ordered In0.5Ga0.5S, sheet, in the unit cell of InGaSe2 / HSE06@PBE (remark: doubtful) / electron affinity 4.56 eV
ordered CdCl0.5Br1.5, sheet / PBE / electron affinity 4.05 eV
phosphorus, sheet / PBEsol+D3(BJ) / electron affinity 4.29 eV
Sc6SSe4Te4, sheet / PBEsol0 / electron affinity 4.53 eV
indium monoselenide, sheet / HSEsol / electron affinity 4.07 eV
BiSb3Se2Te4, sheet, +0.8% in-plane uniaxial strain perpendicular to the shortest lattice vector / PBEsol / electron affinity 4.45 eV
ordered In0.5Ga0.5Te, sheet / PBEsol (remark: doubtful) / electron affinity 3.97 eV
ordered In0.5Ga0.5Se, sheet / HSE06@PBE (remark: doubtful) / electron affinity 3.85 eV
ordered Mg0.5Cd0.5Cl2, sheet / HSE06 / electron affinity 3.00 eV
gallium telluride, sheet / HSE06@PBE / electron affinity 3.64 eV
PbZnTe2, sheet, +1% biaxial strain in its plane / PBE / electron affinity 4.50 eV
FeCrBr6, sheet / rSCAN (remark: not the ground state) / electron affinity 6.01 eV
ordered TiS0.5Se1.5, sheet, in the unit cell of Sn2SSe3 / r2SCAN / electron affinity 5.35 eV
Bi2Te2O, sheet / PBE (remark: doubtful) / electron affinity 3.92 eV
CrOBr, sheet / WC / electron affinity 4.61 eV
WMoS4, sheet, +1% biaxial strain in its plane / r2SCAN / electron affinity 4.39 eV